{"formula": "anti-Ruddlesden-Popper Sr4Sb2O", "sg": "I4/mmm", "xc": "PBE+D3(BJ)", "remark": "doubtful: it includes the strain energy of another functional's geometry", "energy of formation [eV per atom]": -1.7}
{"formula": "AlB2N3", "sg": "P-6m2", "xc": "PBEsol+D3", "remark": "doubtful: it includes the strain energy of another functional's geometry", "energy of formation [eV per atom]": -0.5}
{"formula": "ordered Hf0.5Zr0.5GeO4", "sg": "I-4m2", "xc": "DFT (PBE)", "remark": "doubtful: it includes the strain energy of another functional's geometry", "energy of formation [eV per atom]": -2.5}
{"formula": "LuEu2Ni7C2", "sg": "P63/mmc", "xc": "PBE+U", "energy of formation [eV per atom]": -0.1}